1. Fe2AsP3 (Pm, monoclinic): r2SCAN stiffness coefficient c44 107 GPa, stiffness coefficient c55 197 GPa, stiffness coefficient c66 194 GPa, stiffness coefficient c15 -2.3 GPa, stiffness coefficient c25 -1.8 GPa, stiffness coefficient c35 -7.8 GPa
2. LaIr2In7 (I4/mmm): r2SCAN shear modulus 37.9 GPa, Young modulus 98.7 GPa, Poisson's ratio 0.30, ρ 9.37 g/cm^3, bulk modulus B 83.1 GPa, universal anisotropy index (5G_V/G_R + K_V/K_R − 6) 0.07